DFT results

formula; case; functional; remark; reaction energy without zero-point or thermal corrections [eV]; Δ_rG at 200 °C, p_i = 1 bar for every gas [eV]; Δ_rG at 300 °C, p_i = 1 bar for every gas [eV]; Δ_rG at 400 °C, p_i = 1 bar for every gas [eV]
reaction Ru(dmbd)(CO)3(g) + 3 H2(g) → Ru(s) + 2 C2H4(g) + 3 CO(g) + 2 CH4(g); dmbd: 2,3-dimethylbutadiene; r²SCAN+rVV10//rev-vdW-DF2; this method missed its lab check, putting depositions too far uphill; 1.80; -0.46; -0.96; -1.44
reaction Ir(C2H4)2(acac)(g) + 5/2 H2(g) → Ir(s) + 2 C2H4(g) + 2 CO(g) + 3 CH4(g); acac: acetylacetonate; optB88-vdW//rev-vdW-DF2; this method missed its lab check, putting depositions too far uphill; -0.35; -3.12; -3.70; -4.26
reaction MoF6(g) + 2 NH3(g) → Mo(s) + N2(g) + 6 HF(g); -; optB88-vdW//rev-vdW-DF2; this method missed its lab check, putting depositions too far uphill; 3.42; 0.52; -0.04; -0.59
reaction 1/2 [RhCl(CO)2]2(g) + 1/4 Si2H6(g) → Rh(s) + 1/2 SiCl2(g) + 2 CO(g) + 3/4 H2(g); -; RPBE//rev-vdW-DF2; this method missed its lab check, putting depositions too far uphill; 1.59; -0.20; -0.54; -0.87
reaction Ni(iPr-amd)2(g) + Si2H6(g) → NiSi2(s) + 2 CH3CH(CH3)NC(CH3)NC(CH3)CH3(g) + 4 H2(g); iPr-amd: N,N'-diisopropylacetamidinate; RPBE//rev-vdW-DF2; this method missed its lab check, putting depositions too far uphill; -0.99; -4.00; -4.54; -5.08
reaction MoH2Cp2(g) + Si2Cl6(g) + 3 H2(g) → MoSi2(s) + 2 CpH(g) + 6 HCl(g); -; rev-vdW-DF2; this method missed its lab check, putting depositions too far uphill; 3.14; 0.94; 0.47; 0.01
TiSi₂(s) formation via Ti(C₆H₆)₂(g) + 2 SiH₄(g) → TiSi₂(s) + 2 C₆H₆(g) + 4 H₂(g); -; rev-vdW-DF2; this method missed its lab check, putting depositions too far uphill; -1.96; -3.64; -3.96; -4.30